Computed values

Calculations on ScIn2GaN4 (Cm) with SevenNet-0 (machine-learned potential) yield an atomic volume of 14.6 Å3/atom.